Computed values

regular Si-Si bond with added F near the interface of nitrided SiO2 on Si(001), 1.2 Å from interface 1 on the Si side
functional: r2SCAN
remark: one site in one model; not checked against measurements
BE w.r.t. interstitial F at 8.7 Å into Si (BE > 0 if bound, EF = E_VBM of Si): 1.61 eV
energy gained on trapping F from an interstitial site 8.7 Å deep in the Si with EF at Si midgap: 1.61 eV
binding energy EB in the n-type limit (EF at the Si CBM, reference: F interstitial 8.7 Å into the Si, positive means bound): 1.56 eV